pristine copper (111) substrate, Si atom (bonded to 3 H, and to 2 Cu of the surface; one of 2 alike) of intact adsorbed Si3H8, 1.14 nm⁻² coverage by r²SCAN+rVV10 (remark: partly dissociated, with a bond stretched by over 18%) -> shortest Si-H bond distance 1.49 Å, largest bond length d(Si–H) 1.63 Å, shortest Si–Cu_surf bond distance 2.34 Å, max. Si-Cu bond length (adsorbate-substrate) 2.35 Å, vertical position with respect to the top non-H surface atom prior to adsorption 2.0 Å
pristine (0001) facet of α-phase Al$_2$O$_3$, Si atom (in H8NSi3; bonded to 2 H and N, and to 3 O of the surface) of reacted trisilylamine (split into H8NSi3 (on Al and O) and H (on Al)), 0.73 nm⁻² coverage by r²SCAN+rVV10 (remark: other products may be lower) -> shortest Si-H bond distance 1.48 Å, largest bond length d(Si–H) 1.50 Å, silicon–nitrogen bond length 2.04 Å, shortest Si–O_surf bond distance 1.83 Å, max. Si-O bond length (adsorbate-substrate) 2.02 Å, vertical position with respect to the top non-H surface atom prior to adsorption 1.1 Å
gaseous silanol (SiH3(OH)), Si atom (bonded to 3 H and O), gas phase, single molecule by r²SCAN+rVV10 -> shortest Si-H bond distance 1.48 Å, largest bond length d(Si–H) 1.49 Å, silicon–oxygen bond length 1.65 Å
bare amorphous InGaZnO4, Si atom (in SiH3; bonded to 3 H, and to O of the surface; one of 2 alike) of reacted Si2H6 (split into H3OSi (with O from the slab, with no bond to the surface) and SiH3 (on O)), coverage 0.86 per nm² by r²SCAN+rVV10 (remark: one small patch, and a learned potential made the glass; other products may be lower) -> shortest Si-H bond distance 1.48 Å, largest bond length d(Si–H) 1.49 Å, adsorbate–substrate bond distance d(Si–O) 1.64 Å, vertical position with respect to the top non-H surface atom prior to adsorption 1.7 Å
bare Mo(110), Si atom (in SiH3; bonded to 3 H, and to 3 Mo of the surface) of the adsorbed product of the step SiH4 → SiH3* + H*, coverage 0.89 per nm² by r²SCAN+rVV10 (remark: the product may have lower forms) -> shortest Si-H bond distance 1.48 Å, largest bond length d(Si–H) 1.71 Å, shortest Si–Mo_surf bond distance 2.52 Å, max. Si-Mo bond length (adsorbate-substrate) 2.55 Å, vertical position with respect to the top non-H surface atom prior to adsorption 1.9 Å
clean RuAl(110), Si atom (bonded to 3 H and N) of intact adsorbed SiH3(NEt2), 1.00 nm⁻² coverage by r²SCAN+rVV10 (remark: at best metastable, as a reacted form is lower) -> shortest Si-H bond distance 1.48 Å, largest bond length d(Si–H) 1.49 Å, silicon–nitrogen bond length 1.74 Å, vertical position with respect to the top non-H surface atom prior to adsorption 4.5 Å
bare MgO(100), Si atom (bonded to 3 H and N, and to O of the surface) of intact adsorbed SiH3(NiPr2), coverage 0.71 per nm² by r²SCAN+rVV10 -> shortest Si-H bond distance 1.54 Å, largest bond length d(Si–H) 1.58 Å, silicon–nitrogen bond length 1.76 Å, adsorbate–substrate bond distance d(Si–O) 1.73 Å, vertical position with respect to the top non-H surface atom prior to adsorption 1.9 Å
bare Ir(111), Si atom (bonded to 2 H and 2 I) of intact adsorbed SiH2I2, coverage 0.98 per nm² by r²SCAN+rVV10 (remark: at best metastable, as a reacted form is lower) -> shortest Si-H bond distance 1.48 Å, largest bond length d(Si–H) 1.49 Å, silicon–iodine bond length 2.48 Å, vertical position with respect to the top non-H surface atom prior to adsorption 3.5 Å
bare Si(100) slab with p(2×2) dimer buckling, Si atom (in SiH3; bonded to 3 H, and to Si of the surface) of reacted SiH3Cl (split into SiH3 (on Si) and Cl (on Si)), 0.85 nm⁻² coverage by r²SCAN+rVV10 (remark: other products may be lower) -> shortest Si-H bond distance 1.48 Å, largest bond length d(Si–H) 1.49 Å, length of the Si–Si bond to the surface 2.34 Å, vertical position with respect to the top non-H surface atom prior to adsorption 1.9 Å
clean C54 TiSi$_2$(001) surface, Si atom (bonded to 3 H and N; one of 2 alike) of intact adsorbed trisilylamine, 0.64 nm⁻² coverage by r²SCAN+rVV10 (remark: the thin slab distorts; the surface is metastable, as it has a lower form; at best metastable, as a reacted form is lower; a bond of the surface opens) -> shortest Si-H bond distance 1.48 Å, largest bond length d(Si–H) 1.54 Å, silicon–nitrogen bond length 1.72 Å, vertical position with respect to the top non-H surface atom prior to adsorption 3.1 Å
hydroxylated monoclinic ZrO2(-111), with 4.5 bridging OH per nm², Si atom (in SiH2; bonded to 2 H, and to 2 O and Zr of the surface) of reacted SiH2I2 (split into SiH2 (on O and Zr), I (on Zr) and I (with no bond to the surface)), coverage 0.75 per nm² by r²SCAN+rVV10 (remark: other products may be lower) -> shortest Si-H bond distance 1.47 Å, largest bond length d(Si–H) 1.51 Å, shortest Si–O_surf bond distance 1.64 Å, max. Si-O bond length (adsorbate-substrate) 1.66 Å, adsorbate–substrate bond distance d(Si–Zr) 3.07 Å, vertical position with respect to the top non-H surface atom prior to adsorption 0.8 Å
beta-Si$_3$N$_4$ (0001) (clean surface), Si atom (in SiH3; bonded to 3 H, and to N of the surface) of reacted SiH4 (split into SiH3 (on N and Si) and H (on Si)), 0.67 nm⁻² coverage by r²SCAN+rVV10 (remark: the surface is metastable, as it has a lower form; other products may be lower) -> shortest Si-H bond distance 1.47 Å, largest bond length d(Si–H) 1.59 Å, adsorbate–substrate bond distance d(Si–N) 1.70 Å, vertical position with respect to the top non-H surface atom prior to adsorption 1.2 Å